r2SCAN+rVV10 gives single O2 molecule + free-standing graphene with an O-substituted divacancy (4 rim atoms replaced by O) (in its physisorption well) an O-O internuclear distance in the molecule of 1.230 Å, a largest atomic shift in the 2D host lattice of 0.03 Å and a total spin magnetic moment of 2 Bohr magnetons.